Computed values

Compound	Symmetry	System	experiment	Theory	Remark	Result
MgZnSSe	Pmm2	-	-	PBEsol+D3(BJ)	-	calculated VBM–CBM gap 2.24 eV
polar orthorhombic hafnium oxide	Pca2_1	-2% isotropic strain within the (100) plane	unstrained HfO2 (monoclinic, P21/c): thermal conductivity = 1.67 W/(m K) (311 K)	r2SCAN	-	lowest optical phonon frequency at Γ (imaginary shown as negative) 132.2 1/cm; average lattice thermal conductivity at room temperature 14.06 W/mK; directionally averaged lattice thermal conductivity at room temperature without isotope scattering 14.11 W/mK
RaSrSe2	R-3m	-	-	r2SCAN	without LO-TO splitting	highest phonon wavenumber at q = 0 (without LO–TO splitting) 141 1/cm
BaCaAlAu2	I-4m2	using the BaCaMgAu2 cell parameters	-	r2SCAN	-	N(E) within ~0.2 eV of EF 0.596 states/eV per atom; free-carrier plasma energy averaged over all directions 3.632 eV; basal-plane Drude plasma energy ħω_p 3.875 eV; Drude ħω_p (c-axis component) 3.089 eV; bulk resistivity × MFP, directional mean 19.77 10⁻¹⁶ Ω m²; bulk resistivity × MFP, basal plane 16.85 10⁻¹⁶ Ω m²
PtPdPb4	P4/mmm	-	-	PET-OMAD-S (machine-learned potential)	-	second-order elastic constant C44 10.76 GPa; ν (Hill average) 0.384; polycrystalline longitudinal sound velocity 2.594 km s⁻¹; speed of sound (shear waves, polycrystal) 1.125 km s⁻¹; elastic-constant Debye temperature TD 129.2 K
CaMgGa2Al	I-4m2	-	-	PBEsol	-	incompressibility 57 GPa
Ti3Pd	I4/mmm	-	-	rev-vdW-DF2	-	V/N 16.0 Å3/atom
lithium thioindate	P-3m1	-	-	r2SCAN	-	electron band mass 0.42 m₀
CsYTe2	R3m	-	-	r2SCAN	-	calculated VBM–CBM gap 1.77 eV
Ca3SnSe4	P4/mmm	-	-	HSE06	-	cell length a 4.218 Å; lattice constant c 11.97 Å; ρ_calc 4.325 g/cm³; average nearest-neighbor distance ⟨dNN⟩ 2.978 Å; d_min(Se–first shell) 2.969 Å; maximum distance from Se to its first-shell neighbors 3.018 Å
Al3P2Sb	P3m1	-2.4% uniaxial strain along [11-20], other dimensions held	-	r2SCAN0	-	calculated VBM–CBM gap 1.36 eV
Cu2InGaS4	I-4	under uniaxial strain of +1.5% in the [110] direction	-	HSE06	without LO-TO splitting	highest phonon wavenumber at q = 0 (without LO–TO splitting) 342 1/cm
ordered Mg0.5Zn0.5O	P-3m1	external pressure of 5 GPa	-	PBEsol	-	lowest optical phonon frequency at Γ (imaginary shown as negative) 87.52 1/cm; average lattice thermal conductivity at room temperature 8.195 W/mK; phonon thermal conductivity perpendicular to the c-axis at room temperature 9.780 W/mK; lattice thermal conductivity parallel to c (300 K) 5.026 W/mK; directionally averaged lattice thermal conductivity at room temperature without isotope scattering 8.395 W/mK
Y2HfTiN2O4	C2	-	-	PBEsol	-	static dielectric constant κ 43.3
BaMnWO6	P312	-	-	CHGNet 0.3.0 (machine-learned potential)	-	incompressibility 74 GPa
Cd2Sc3InO8	R-3m	-1.2% isotropic strain within the (0001) plane	-	PBEsol	-	lowest optical phonon frequency at Γ (imaginary shown as negative) 100.1 1/cm; orientationally averaged electronic relative permittivity εr,∞ 4.645; zero-frequency electronic refractive index (directional average) 2.155; optical birefringence (extraordinary minus ordinary) 0.035
MgZnS2	I-42d	-	-	PBEsol	-	orientationally averaged electronic relative permittivity εr,∞ 5.012; zero-frequency electronic refractive index (directional average) 2.239; optical birefringence (extraordinary minus ordinary) 0.017
Mo3C	Immm	-	-	r2SCAN	-	ρ_calc 9.363 g/cm³; average nearest-neighbor distance ⟨dNN⟩ 2.096 Å; cell length a 2.904 Å; b 4.280 Å; lattice constant c 8.557 Å; avg. NN distance at the Mo site (2 neighbors) 2.101 Å
IrPSe	P2_13	-	-	PBEsol	-	second-order elastic constant C44 97.75 GPa; ν (Hill average) 0.245; polycrystalline longitudinal sound velocity 5.871 km s⁻¹; speed of sound (shear waves, polycrystal) 3.410 km s⁻¹; elastic-constant Debye temperature TD 444.7 K
Nb3Si5As	C2	using the Nb3Ge5As cell parameters	-	HSE06	-	calculated VBM–CBM gap 0.00 eV
ZrRuIrSi2	I-4m2	-	-	LDA	-	calculated VBM–CBM gap 0.00 eV
Ir3Cu	R-3m	-	-	MACE-MPA-0 (machine-learned potential)	-	formation enthalpy 0.06 eV atom⁻¹
NaCd2GaSe4	I-42m	-	-	PBEsol	doubtful	static dielectric constant κ 10.0
CsRbAg2BrCl3	Cm	-	-	HSE06	-	calculated direct band gap 3.686 eV